First-principles data

## SnSSe (P2/m)
PBE+D3(BJ) results
density: 5.279 g/cm³
mean distance to the closest neighbouring atom: 2.638 Å
unit-cell parameter a: 5.927 Å
unit-cell parameter b: 3.757 Å
lattice parameter c: 6.490 Å
interaxial angle β in the conventional cell: 90.62 °

## rock-salt ZnO (Fm-3m), -1.6% biaxial strain in the (001) plane
WC results
remark: doubtful
hole eff. mass (directional harmonic avg.): 0.745 m0
measured: unstrained ZnO (P63mc): hole mass = 0.59 m_e (overall value)

## CaSnHf2O6 (P4/mmm)
HSE06@PBE results
calculated min. direct gap: 4.050 eV

## In4AuNi7 (P-6m2)
GGA-PBE results
average DOS within approximately ±0.4 eV of the Fermi level: 0.690 states/eV per atom

## BiVS4 (P2/m), +0.75% uniaxial strain along [010]
PBE+D3(BJ) results
magnetization M: 0.02 μB/atom

## ordered Hf0.5Zr0.5O2 (Cmmm)
GGA-PBEsol results
calculated E_g: 3.66 eV

## LiAgCuTe2 (C2/m)
GGA-PBEsol results
formation energy from the elements: -0.05 eV atom⁻¹

## Rh6WTa (P4/mmm)
r²SCAN results
average DOS within approximately ±0.2 eV of the Fermi level: 0.572 states/eV per atom

## ordered GaP0.6As0.4 (R3m)
GGA-PBE results
CBM effective mass: 0.06 m0

## TaW2Mo2C5 (P-6m2)
GGA-PBEsol results
average volume per atom: 10.4 Å^3/atom

## Sn2Mo (I4/mmm)
GGA-PBE results
average volume per atom: 19.8 Å^3/atom

## Pd2PtTiSi4 (Pm), under +4.5% shear between [010] and [001]
PET-OMAD-S (machine-learned potential) results
strain energy: 7.017 meV atom⁻¹
τ: 3.405 GPa

## ordered Ga0.5Al0.5N (P3m1), uniaxially strained by -1% along [0001]
MS2 results
calculated min. direct gap: 2.837 eV

## Al5CuRu4 (P-6m2)
MACE-MPA-0 (machine-learned potential) results
bulk modulus B: 156 GPa

## Al2YLuO6 (P4/mmm)
MACE-MPA-0 (machine-learned potential) results
G_H: 136.4 GPa
Hill-averaged Young's modulus: 332.3 GPa
C11: 365.7 GPa
C12: 113.0 GPa
C13: 111.2 GPa
C33: 368.5 GPa

## Pt2NiMnO6 (Pbam)
PBE+U results
maximum local spin moment: 3.680 Bohr magnetons

## O3-NiO2, biaxially strained by -1.2% in the (0001) plane
DFT-LDA results
CBM effective mass: 0.92 m0

## Na3LiNb4O12 (C2)
GGA-PBEsol results
CBM effective mass: 3.36 m0

## ordered PbGeSe1.5Te1.5 (Cm)
GGA-PBE results
average DOS within approximately ±0.2 eV of the Fermi level: 0.476 states/eV per atom

## ordered InP0.25As0.5Sb0.25 (R3m), biaxially strained by -0.75% in the (0001) plane
GGA-PBE results
strain energy: 1.084 meV atom⁻¹
average in-plane stress (tensile positive): -0.761 GPa

## SiGe2N4 (P21/m)
PBE+D3 results
calculated min. direct gap: 3.003 eV

## TiO2 (P3121)
MACE-MPA-0+D3(BJ) (machine-learned potential) results
formation energy from the elements: -3.09 eV atom⁻¹
measured: TiO2 (phase not stated): formation enthalpy = -939.7 kJ/mol (298.15 K)

## NiPt2IrSi2 (R-3m), 8 GPa
PET-MAD-S 1.6 (machine-learned potential) results
average volume per atom: 14.1 Å^3/atom

## MoHfP2 (Imm2), uniaxially strained by -2.4% along [001]
GGA-PBE results
maximum first-shell bond length around hafnium: 2.598 Å
average lateral strain: 0.673 %